Computed values

Ge2AsTe3 [Immm] / r2SCAN+rVV10 / Bader volume averaged over Ge sites 20.1 Å3 / Bader volume averaged over As sites 22.2 Å3 / Bader volume averaged over Te sites 30.4 Å3
NiRhPtZn [I$\bar{4}$m2, no. 119] / r2SCAN / Bader volume averaged over Ni sites 10.3 Å3 / Bader volume averaged over Rh sites 15.1 Å3 / Bader volume averaged over Pt sites 17.6 Å3 / Bader volume averaged over Zn sites 10.0 Å3
Ag$_8$In$_4$Ga [Pmm2, no. 25] / r2SCAN / Bader volume averaged over Ag sites 19.3 Å3 / Bader volume averaged over In sites 20.9 Å3 / Bader volume averaged over Ga sites 18.0 Å3
ZrTi3Ni12 [P4/mmm] / r2SCAN / Bader volume averaged over Zr sites 11.8 Å3 / Bader volume averaged over Ti sites 8.9 Å3 / Bader volume averaged over Ni sites 12.5 Å3
manganese(II) bromide [P$\bar{3}$m1, no. 164] / r2SCAN+U+rVV10 / Bader volume averaged over Mn sites 12.2 Å3 / Bader volume averaged over Br sites 34.2 Å3
V6Ge2B [P-62m] / r2SCAN / Bader volume averaged over V sites 11.0 Å3 / Bader volume averaged over Ge sites 18.9 Å3 / Bader volume averaged over B sites 11.1 Å3
CaPd3Al5 [Cmcm] / r2SCAN / Bader volume averaged over Ca sites 15.6 Å3 / Bader volume averaged over Pd sites 33.5 Å3 / Bader volume averaged over Al sites 9.8 Å3
Na$_2$Cd(PO$_4$)F [Pnma, no. 62] / r2SCAN / Bader volume averaged over Na sites 8.2 Å3 / Bader volume averaged over Cd sites 14.9 Å3 / Bader volume averaged over P sites 2.9 Å3 / Bader volume averaged over O sites 16.4 Å3 / Bader volume averaged over F sites 12.6 Å3